First-principles data

PET-MAD-S 1.6 (machine-learned potential) predicts that CdHgMg₃Se₅ in Imm2 has a shear modulus (Hill average) of 16.41 GPa, a Young's modulus (Hill average) of 44.12 GPa, a Poisson's ratio (Hill average) of 0.344, a longitudinal speed of sound in a polycrystal of 3.827 km/s, a transverse speed of sound in a polycrystal of 1.865 km/s and an elastic Debye temperature of 206.7 K.
r2SCAN gives In₃GaP₄ in Amm2 (+3.38% shear strain between [100] and [010]) an energy relative to the unstrained cell of 2.213 meV/atom and a shear stress of 0.866 GPa.